compound & space group & theory & magnetization M [μ_B/atom] \\
\hline
NaPdF4 & P21/c & r2SCAN & 0.0 \\
CoFe2Se4 & I-4 & r²SCAN+rVV10 & 0.4 \\